First-principles data

At the ωB97M-V/SMD//B3LYP-D4 level, Si–Si scission by HCl(aq) in SiH3-SiH3 (Si cluster model) (3 further explicit waters, etchant at 1 mol/L, its parts already together, direct path with no adduct) (remark: this method missed its lab check) shows a ΔG(separated reactants → reactant complex) at 25 °C of 27.9 kJ/mol and a Gibbs energy of the transition state relative to the separated reactants (Si-Cl forms, Si-Si breaks and H transfer, 25 °C) of 131.4 kJ/mol.